Computed values

LuTaRu2 in Fm-3m / PBE / volume per atom 17.0 Å³ per atom
K₃CoO₂ in P4₂/mnm, No. 136 / r2SCAN / volume per atom 21.3 Å³ per atom
Na₂Al₂Sb₂O₇ in P321, No. 150 / PBE / volume per atom 15.8 Å³ per atom
PrPtH₅ in Pmc2₁, No. 26 / r2SCAN / volume per atom 10.1 Å³ per atom